DFT results

Formula  Space group  Case  Method  Remark  Result
monoclinic HfO2(-111) hydroxylated to 2.3 bridged and 2.3 terminal OH groups/nm²  -  S atom (in F3S; bonded to 3 F, and to O of the surface) of reacted SF4 (split into F3S (on O) and F (on Hf)), coverage 0.76 per nm²  r2SCAN on r2SCAN+rVV10 geometries  other products may be lower  Bader charge of S (ground state) 2.48 e
zincblende ZnS  F-43m, no. 216  substitutional Cu impurity at the Zn site (CuZn), charge -1, atom: S with 3 Zn at 2.30 Å and 1 Cu at 2.31 Å, 2.3 Å from the defect  DFT (r2SCAN)  -  Bader charge of S (ground state) -0.92 e; change in the Bader charge of S (from the perfect crystal) 0.02 e